DFT results

formula	space group	case	method	result
BrF2HgRb	P2_1/m	(010) surface, 9.7 Å film	DFT (r2SCAN)	mean nearest-neighbour distance 2.346 angstrom; separation of the film's two opposite outermost atomic planes 7.416 angstrom; minimum distance between any two atoms 2.134 angstrom
Cu2LaY	Fm-3m	(110) surface, 5.0 Å film	DFT (r2SCAN)	mean nearest-neighbour distance 2.770 angstrom; separation of the film's two opposite outermost atomic planes 3.320 angstrom; minimum distance between any two atoms 2.755 angstrom
Ti4ZnGeC2	P-6m2	(11-20) surface, 4.6 Å film	DFT (r2SCAN)	mean nearest-neighbour distance 2.167 angstrom; separation of the film's two opposite outermost atomic planes 2.955 angstrom; minimum distance between any two atoms 1.987 angstrom
C3Mo2Ta2	C2/m	(010) surface, 7.7 Å film	DFT (r2SCAN)	mean nearest-neighbour distance 2.083 angstrom; separation of the film's two opposite outermost atomic planes 6.336 angstrom; minimum distance between any two atoms 2.013 angstrom
CaFe2PSi	I4mm	(100) surface, 7.7 Å film	DFT (PBEsol)	mean nearest-neighbour distance 2.348 angstrom; separation of the film's two opposite outermost atomic planes 5.971 angstrom; minimum distance between any two atoms 2.153 angstrom
Nb5Pd2	I4/mmm	(100) surface, 8.2 Å film	DFT (r2SCAN)	mean nearest-neighbour distance 2.704 angstrom; separation of the film's two opposite outermost atomic planes 6.570 angstrom; minimum distance between any two atoms 2.652 angstrom
ordered In0.25Ga0.75Se0.75S0.25	Pm	nanosheet, 2 layers	r2SCAN+D3(BJ)	mean nearest-neighbour distance 2.431 angstrom; vertical distance between the top and bottom atoms 13.22 angstrom; mean layer spacing 8.146 angstrom
CoAg2Cu	R3m	(11-20) surface, 4.1 Å film	DFT (r2SCAN)	mean nearest-neighbour distance 2.507 angstrom; separation of the film's two opposite outermost atomic planes 2.917 angstrom; minimum distance between any two atoms 2.088 angstrom
AuGaZr	F-43m	(110) surface, 8.8 Å film	DFT (r2SCAN)	mean nearest-neighbour distance 2.652 angstrom; separation of the film's two opposite outermost atomic planes 6.677 angstrom; minimum distance between any two atoms 2.609 angstrom
Sc2RhZn	P4/mmm	(110) surface, 4.6 Å film	DFT (r2SCAN)	mean nearest-neighbour distance 2.661 angstrom; separation of the film's two opposite outermost atomic planes 2.358 angstrom; minimum distance between any two atoms 2.622 angstrom
hcp silver	P6_3/mmc	(10-11) surface, 6.6 Å film	DFT (r2SCAN)	mean nearest-neighbour distance 2.859 angstrom; separation of the film's two opposite outermost atomic planes 4.647 angstrom; minimum distance between any two atoms 2.846 angstrom
InPt4	-	(100)-cut slab, about 9 Å thick ({310} on the underlying cubic axes), with Ir for the outermost Pt	DFT (PBEsol)	mean nearest-neighbour distance 2.651 angstrom; vertical distance between the top and bottom atoms 8.047 angstrom; first-neighbor distance from a substitutional site to the film's host atoms 2.556 angstrom
lithium fluorosulfonate (LiSO3F)	C2/m	nanosheet, 2 layers	r2SCAN+rVV10	mean nearest-neighbour distance 1.537 angstrom; vertical distance between the top and bottom atoms 10.55 angstrom; mean layer spacing 4.697 angstrom
Pd3Ti5	P4/mmm	(110) surface, 8.2 Å film	DFT (r2SCAN)	mean nearest-neighbour distance 2.658 angstrom; separation of the film's two opposite outermost atomic planes 6.296 angstrom; minimum distance between any two atoms 2.624 angstrom
Ni3Sn	P6_3/mmc	(10-10) surface, 4.5 Å film	DFT (r2SCAN)	mean nearest-neighbour distance 2.386 angstrom; separation of the film's two opposite outermost atomic planes 3.090 angstrom; minimum distance between any two atoms 2.323 angstrom
NaO2Tl	I4_1/amd	(101) surface, 8.5 Å film	DFT (r2SCAN)	mean nearest-neighbour distance 2.169 angstrom; separation of the film's two opposite outermost atomic planes 7.398 angstrom; minimum distance between any two atoms 2.060 angstrom
La3NiSn	P6_3/mmc	(10-10) surface, 19.2 Å film	DFT (r2SCAN)	mean nearest-neighbour distance 2.891 angstrom; separation of the film's two opposite outermost atomic planes 17.56 angstrom; minimum distance between any two atoms 2.515 angstrom
FeGeRh2	-	(100)-cut slab, about 8 Å thick (on the ordered crystal's own axes), with Mn for the outermost Fe	DFT (PBEsol)	mean nearest-neighbour distance 2.549 angstrom; vertical distance between the top and bottom atoms 6.158 angstrom; first-neighbor distance from a substitutional site to the film's host atoms 2.691 angstrom
Pt2SrZr	-	(110)-cut slab, about 10 Å thick (on the ordered crystal's own axes), with La for the outermost Sr	DFT (PBEsol)	mean nearest-neighbour distance 2.788 angstrom; vertical distance between the top and bottom atoms 7.473 angstrom; first-neighbor distance from a substitutional site to the film's host atoms 3.235 angstrom
NiPt2	I4/mmm	(001) surface, 5.5 Å film	DFT (PBEsol)	mean nearest-neighbour distance 2.564 angstrom; separation of the film's two opposite outermost atomic planes 3.394 angstrom; minimum distance between any two atoms 2.564 angstrom
Cu2Pt	I4_1/amd	(101) surface, 10.9 Å film	DFT (r2SCAN)	mean nearest-neighbour distance 2.554 angstrom; separation of the film's two opposite outermost atomic planes 10.35 angstrom; minimum distance between any two atoms 2.502 angstrom
ordered Sc2Ga0.5Al0.5N	P-6m2	(11-20) surface, 6.4 Å film	DFT (r2SCAN)	mean nearest-neighbour distance 2.251 angstrom; separation of the film's two opposite outermost atomic planes 4.767 angstrom; minimum distance between any two atoms 2.048 angstrom
PtPdNi2	R-3m	(11-20) surface, 5.3 Å film	DFT (r2SCAN)	mean nearest-neighbour distance 2.471 angstrom; separation of the film's two opposite outermost atomic planes 4.160 angstrom; minimum distance between any two atoms 2.352 angstrom
O4VZn2	C2/m	(100) surface, 10.2 Å film	DFT (PBEsol)	mean nearest-neighbour distance 1.874 angstrom; separation of the film's two opposite outermost atomic planes 8.110 angstrom; minimum distance between any two atoms 1.848 angstrom
Cu2S3Zr	P2_1/m	nanosheet, 1 layer	HSE06+D3	mean nearest-neighbour distance 2.340 angstrom; vertical distance between the top and bottom atoms 3.119 angstrom; lattice parameter a 3.636 angstrom; b-axis lattice constant 11.01 angstrom
ordered Mg0.4Zn0.6S0.8Te0.2	R3m	(11-20) surface, 3.9 Å film	hybrid DFT (HSE06)	mean nearest-neighbour distance 2.346 angstrom; separation of the film's two opposite outermost atomic planes 2.937 angstrom; minimum distance between any two atoms 2.231 angstrom
Ta5Nb6Pd	Immm	(001) surface, 13.7 Å film	DFT (r2SCAN)	mean nearest-neighbour distance 2.765 angstrom; separation of the film's two opposite outermost atomic planes 11.41 angstrom; minimum distance between any two atoms 2.726 angstrom
LiAlP2S6	C2/c	sheet, 2 layers	HSE06+D3	mean nearest-neighbour distance 2.112 angstrom; vertical distance between the top and bottom atoms 8.940 angstrom; mean layer spacing 5.980 angstrom
IrSSb	Pca2_1	(010) surface, 18.1 Å film	hybrid DFT (HSE06)	mean nearest-neighbour distance 2.408 angstrom; separation of the film's two opposite outermost atomic planes 16.50 angstrom; minimum distance between any two atoms 2.238 angstrom
WMoSe2Te2	C2/m	sheet, 1 layer	HSE06+D3	mean nearest-neighbour distance 2.577 angstrom; vertical distance between the top and bottom atoms 3.462 angstrom; lattice parameter a 3.380 angstrom; b-axis lattice constant 5.855 angstrom
CdZn3Se2Te2	Cm	(010) surface, 6.3 Å film	hybrid DFT (HSE06)	mean nearest-neighbour distance 2.491 angstrom; separation of the film's two opposite outermost atomic planes 4.750 angstrom; minimum distance between any two atoms 2.385 angstrom
Ga2LaZr2	I4/mmm	(100) surface, 6.4 Å film	DFT (r2SCAN)	mean nearest-neighbour distance 2.788 angstrom; separation of the film's two opposite outermost atomic planes 4.258 angstrom; minimum distance between any two atoms 2.524 angstrom